Simulation summary

tetragonal Cd<sub>4</sub>N<sub>3</sub> [I4/mmm]
functional: SevenNet-l3i5 (machine-learned potential)
VRH shear modulus G: 18.50 GPa
Hill-averaged Young's modulus: 51.30 GPa
C<sub>11</sub>: 110.3 GPa
C<sub>12</sub>: 98.54 GPa
C<sub>13</sub>: 45.45 GPa
C<sub>33</sub>: 97.50 GPa

monoclinic ordered TiRhAs<sub>0.75</sub>P<sub>0.25</sub> [Pm]
functional: PET-OMat-S (machine-learned potential)
VRH shear modulus G: 70.45 GPa
Hill-averaged Young's modulus: 186.9 GPa
ν<sub>H</sub>: 0.327
v<sub>L</sub> (polycrystal): 5.851 km s⁻¹
S-wave velocity of the polycrystalline material: 2.970 km s⁻¹
Θ<sub>D</sub> (elastic): 402.9 K

tetragonal LaVSe<sub>4</sub> [I4<sub>1</sub>/a]
functional: PET-OMAD-S (machine-learned potential)
VRH shear modulus G: 14.02 GPa
Hill-averaged Young's modulus: 38.20 GPa
C<sub>11</sub>: 64.03 GPa
C<sub>12</sub>: 35.23 GPa
C<sub>13</sub>: 39.73 GPa
C<sub>33</sub>: 59.87 GPa

monoclinic Pt<sub>2</sub>Ni<sub>3</sub>B<sub>2</sub> [C2/m]
functional: MACE-MPA-0 (machine-learned potential)
VRH shear modulus G: 62.47 GPa
Hill-averaged Young's modulus: 171.6 GPa
ν<sub>H</sub>: 0.373
v<sub>L</sub> (polycrystal): 4.875 km s⁻¹
S-wave velocity of the polycrystalline material: 2.191 km s⁻¹
Θ<sub>D</sub> (elastic): 333.7 K

orthorhombic Lu<sub>3</sub>CAs [Cmcm]
functional: PET-OMat-S (machine-learned potential)
VRH shear modulus G: 56.89 GPa
Hill-averaged Young's modulus: 140.6 GPa
ν<sub>H</sub>: 0.236
v<sub>L</sub> (polycrystal): 4.039 km s⁻¹
S-wave velocity of the polycrystalline material: 2.376 km s⁻¹
Θ<sub>D</sub> (elastic): 288.0 K

orthorhombic In<sub>3</sub>Se<sub>2</sub>S [Immm]
functional: MACE-MPA-0 (machine-learned potential)
VRH shear modulus G: 15.69 GPa
Hill-averaged Young's modulus: 39.03 GPa
ν<sub>H</sub>: 0.244
v<sub>L</sub> (polycrystal): 2.817 km s⁻¹
S-wave velocity of the polycrystalline material: 1.639 km s⁻¹
Θ<sub>D</sub> (elastic): 184.3 K

filled skutterudite CaRu<sub>4</sub>Sb<sub>12</sub>
functional: PET-OMat-S (machine-learned potential)
VRH shear modulus G: 38.86 GPa
Hill-averaged Young's modulus: 101.2 GPa
C<sub>11</sub>: 155.5 GPa
C<sub>12</sub>: 49.65 GPa
C<sub>44</sub>: 31.54 GPa
ν<sub>H</sub>: 0.301

TiPdSi [P-62m]
functional: MACE-MPA-0 (machine-learned potential)
VRH shear modulus G: 68.61 GPa
Hill-averaged Young's modulus: 178.8 GPa
ΔE relative to Pnma: 52.74 meV atom⁻¹
ν<sub>H</sub>: 0.303
v<sub>L</sub> (polycrystal): 5.977 km s⁻¹
S-wave velocity of the polycrystalline material: 3.177 km s⁻¹

orthorhombic ordered Hg<sub>0.25</sub>Zn<sub>0.75</sub>Se<sub>0.25</sub>Te<sub>0.75</sub> [Amm2]
functional: PET-OMat-S (machine-learned potential)
VRH shear modulus G: 18.51 GPa
Hill-averaged Young's modulus: 48.31 GPa
ν<sub>H</sub>: 0.305
v<sub>L</sub> (polycrystal): 3.323 km s⁻¹
S-wave velocity of the polycrystalline material: 1.760 km s⁻¹
Θ<sub>D</sub> (elastic): 188.9 K

orthorhombic V<sub>5</sub>InC<sub>2</sub> [Immm]
functional: PET-OMat-S (machine-learned potential)
VRH shear modulus G: 74.70 GPa
Hill-averaged Young's modulus: 196.2 GPa
ν<sub>H</sub>: 0.313
v<sub>L</sub> (polycrystal): 6.435 km s⁻¹
S-wave velocity of the polycrystalline material: 3.355 km s⁻¹
Θ<sub>D</sub> (elastic): 484.0 K

rhombohedral Pt<sub>2</sub>Cu<sub>2</sub>Mn [R-3m]
functional: PET-OMat-S (machine-learned potential)
remark: not the ground state
VRH shear modulus G: 68.95 GPa
Hill-averaged Young's modulus: 180.9 GPa
C<sub>11</sub>: 281.2 GPa
C<sub>12</sub>: 100.4 GPa
C<sub>13</sub>: 106.8 GPa
C<sub>33</sub>: 253.2 GPa

tetragonal MgZrCoIn [P4<sub>2</sub>22]
functional: PET-OMat-S (machine-learned potential)
VRH shear modulus G: 26.54 GPa
Hill-averaged Young's modulus: 71.84 GPa
ω<sub>max</sub>(Γ) of the simulation cell: 305.7 cm⁻¹
energy difference ΔE with respect to the F-43m ordered configuration: 114.7 meV atom⁻¹
ν<sub>H</sub>: 0.354
v<sub>L</sub> (polycrystal): 4.238 km s⁻¹

tetragonal CaCoPdGe<sub>2</sub> [I-4m2]
functional: PET-OMat-S (machine-learned potential)
VRH shear modulus G: 35.17 GPa
Hill-averaged Young's modulus: 92.47 GPa
C<sub>11</sub>: 126.3 GPa
C<sub>12</sub>: 41.01 GPa
C<sub>13</sub>: 71.28 GPa
C<sub>33</sub>: 140.4 GPa

O [Cmcm], started as P-1
functional: r²SCAN+D3(BJ)
VRH shear modulus G: 6.04 GPa
Hill-averaged Young's modulus: 16.08 GPa
ΔE relative to Cmcm: 0.00 meV atom⁻¹
ν<sub>H</sub>: 0.331

orthorhombic MnFe<sub>2</sub> [Cmcm]
functional: MEAM (force field)
VRH shear modulus G: 42.02 GPa
Hill-averaged Young's modulus: 115.3 GPa
ν<sub>H</sub>: 0.372
v<sub>L</sub> (polycrystal): 5.163 km s⁻¹
S-wave velocity of the polycrystalline material: 2.334 km s⁻¹
Θ<sub>D</sub> (elastic): 342.6 K

tetragonal FeCoAl [I4mm]
functional: SevenNet-0 (machine-learned potential)
remark: doubtful: it relaxed to a cell whose proportions differ from the given one's by over 8%
VRH shear modulus G: 61.09 GPa
Hill-averaged Young's modulus: 164.2 GPa
C<sub>11</sub>: 232.1 GPa
C<sub>12</sub>: 183.3 GPa
C<sub>13</sub>: 143.1 GPa
C<sub>33</sub>: 198.9 GPa

tetragonal V<sub>3</sub>Mn<sub>2</sub>Al [P4/mmm]
functional: PET-OMat-S (machine-learned potential)
VRH shear modulus G: 77.54 GPa
Hill-averaged Young's modulus: 203.0 GPa
C<sub>11</sub>: 322.1 GPa
C<sub>12</sub>: 101.8 GPa
C<sub>13</sub>: 143.4 GPa
C<sub>33</sub>: 198.5 GPa

NiAg7 [Fm-3m]
functional: MACE-MPA-0 (machine-learned potential)
VRH shear modulus G: 31.36 GPa
Hill-averaged Young's modulus: 84.37 GPa
C<sub>11</sub>: 113.0 GPa
C<sub>12</sub>: 79.85 GPa
C<sub>44</sub>: 47.95 GPa
ω<sub>max</sub>(Γ) of the simulation cell: 172.2 cm⁻¹

HgGeZn2Te4 [C2/m]
functional: PET-OMAD-S (machine-learned potential)
VRH shear modulus G: 21.67 GPa
Hill-averaged Young's modulus: 57.59 GPa
ν<sub>H</sub>: 0.329
v<sub>L</sub> (polycrystal): 3.304 km s⁻¹
S-wave velocity of the polycrystalline material: 1.669 km s⁻¹
Θ<sub>D</sub> (elastic): 192.1 K

orthorhombic ordered Cd<sub>0.6</sub>Hg<sub>0.4</sub>Se [Imm2]
functional: DFT (PBEsol)
VRH shear modulus G: 14.91 GPa
Hill-averaged Young's modulus: 40.83 GPa
ν<sub>H</sub>: 0.369
v<sub>L</sub> (polycrystal): 3.301 km s⁻¹
S-wave velocity of the polycrystalline material: 1.504 km s⁻¹
Θ<sub>D</sub> (elastic): 165.2 K

trigonal Cd<sub>3</sub>Hg<sub>2</sub>ZnSe<sub>6</sub> [P3m1]
functional: DFT (PBEsol)
VRH shear modulus G: 15.34 GPa
Hill-averaged Young's modulus: 41.98 GPa
C<sub>11</sub>: 72.45 GPa
C<sub>12</sub>: 44.46 GPa
C<sub>13</sub>: 38.81 GPa
C<sub>33</sub>: 90.61 GPa

trigonal Co<sub>5</sub>Pd<sub>4</sub>Ni [P3m1]
functional: EAM (force field)
VRH shear modulus G: 56.05 GPa
Hill-averaged Young's modulus: 151.7 GPa
C<sub>11</sub>: 263.3 GPa
C<sub>12</sub>: 154.6 GPa
C<sub>13</sub>: 115.4 GPa
C<sub>33</sub>: 261.4 GPa

Mg4CuPdGe2 [P-6m2]
functional: PET-OMat-S (machine-learned potential)
VRH shear modulus G: 30.69 GPa
Hill-averaged Young's modulus: 79.48 GPa
C<sub>11</sub>: 122.6 GPa
C<sub>12</sub>: 71.38 GPa
C<sub>13</sub>: 29.26 GPa
C<sub>33</sub>: 94.64 GPa

tetragonal Sc<sub>2</sub>CrCu<sub>9</sub> [P4/mmm]
functional: PET-OMat-S (machine-learned potential)
VRH shear modulus G: 26.19 GPa
Hill-averaged Young's modulus: 72.30 GPa
C<sub>11</sub>: 121.8 GPa
C<sub>12</sub>: 86.08 GPa
C<sub>13</sub>: 92.84 GPa
C<sub>33</sub>: 117.5 GPa